Calculated properties

Formula	Space group	Method	V_zz(Eu) [×10²¹ V/m²]	Quadrupole asymmetry parameter for europium	Magnitude of the Eu quadrupole coupling constant [MHz]	Frequency of the uppermost Eu NQR line [MHz]	V_zz(Cr) [×10²¹ V/m²]	Quadrupole asymmetry parameter for chromium
EuCrH5	Pnma	DFT (r2SCAN)	4.31	0.18	94.0	28.0	2.05	0.56